Q: What does DFT (r2SCAN) give for orthorhombic Sr₂AlIrS₅ (space group #63)?
A: The atomic volume is 21.6 Å³/atom.